1. K on free-standing graphene with an N_4 divacancy (N substituting rim carbons): r2SCAN+rVV10 (remark: not checked against measurements) Eb for penetration through the sheet, from the landing site 4.33 eV
2. one Sn atom on free-standing pristine monolayer 1H-MoTe2: r2SCAN+rVV10 (remark: not checked against measurements; the top is a crossing of two electronic states; a trap on the path costs more to leave; assumes that the spin changes freely) Eb for penetration through the sheet, from the landing site 2.36 eV
3. Pd/1H-MoSe2 free-standing monolayer with a four-Se vacancy cluster made of two adjacent empty columns (one Pd atom): HSE06+rVV10 on r2SCAN+rVV10 geometries (remark: not checked against measurements; leaving the opening costs more) Eb for penetration through the sheet, from the landing site 0.22 eV
4. one Pt atom on free-standing monolayer 1H-MoS2 with one S vacancy in the upper face, at 2% biaxial tension: rev-vdW-DF2 on r2SCAN+rVV10 geometries (remark: not checked against measurements) crossing barrier from the upper face to the lower face, with the landed adatom as initial state 4.61 eV, through-layer migration barrier for an atom landing on the lower face, relative to its landing site 1.90 eV
5. Al adatom on a free-standing 1H-WSe2 monolayer with a V_Se2 column vacancy (top and bottom Se of the same column missing): RPBE on r2SCAN+rVV10 geometries (remark: not checked against measurements; assumes that the spin changes freely) Eb for penetration through the sheet, from the landing site 1.99 eV
6. one W atom on suspended single-layer 1T-TiS2 with a closest-spaced pair of V_S, one per face: HSE06+rVV10 on r2SCAN+rVV10 geometries (remark: not checked against measurements; the empty opening is metastable; a trap on the path costs more to leave; assumes that the spin changes freely) Eb for penetration through the sheet, from the landing site 0.98 eV
7. one Na atom on free-standing graphene with a trivacancy: rev-vdW-DF2 on r2SCAN+rVV10 geometries (remark: not checked against measurements) Eb for penetration through the sheet, from the landing site 2.13 eV
8. isolated Pb atom on suspended pristine bilayer SiO2 (hexagonal): r2SCAN+rVV10 (remark: not checked against measurements) Eb for penetration through the sheet, from the landing site 1.92 eV